Q: What does r2SCAN+rVV10 give for PbNbO₃F (space group P2₁/c, monoclinic)?
A: The average volume per atom is 13.9 A^3/atom.

Task: estimate the DFT-r2SCAN result for CsHf₅Zr₄N₁₀ (space group R3̄m, rhombohedral).
Answer: average volume per atom 12.8 A^3/atom